- InP (indium phosphide), Se–vacancy complex (Se(P)–Va(P)), charge +1, spin 1/2, about C1 symmetry, nucleus: P with 4 In at 2.55 to 2.56 Å, 2.55 Å from the atom with the most spin: HSE06 (remark: this charge is never the stable one; the isotropic part lacks core polarization) ³¹P isotropic hyperfine interaction a_iso 129 MHz, dipolar ³¹P hyperfine coupling T (A∥ = A_iso + 2T) 21.9 MHz
- GaP (gallium phosphide), Si–vacancy complex (Si(Ga)–Va(P)), charge +1, spin 1/2, about Cs symmetry, nucleus: P with 1 Si at 2.29 Å and 3 Ga at 2.39 Å, 2.29 Å from the atom with the most spin: HSE06 (remark: this charge is never the stable one; the isotropic part lacks core polarization) ³¹P isotropic hyperfine interaction a_iso 50.7 MHz, dipolar ³¹P hyperfine coupling T (A∥ = A_iso + 2T) 13.3 MHz